crystal & space group & case & method & isomer shift against CaSnO3 or SnO2 (Sn) [mm/s] & quadrupole splitting (Sn) [mm/s] & field gradient Vzz (Sn) [×10²¹ V/m²] & field gradient's asymmetry (Sn) \\
\hline
ordered Sn$_{0.5}$Ge$_{0.5}$Te & Pm & Sn-119 Mossbauer data & r2SCAN+rVV10 & 3.41 & 0.08 & -0.92 & 0.60 \\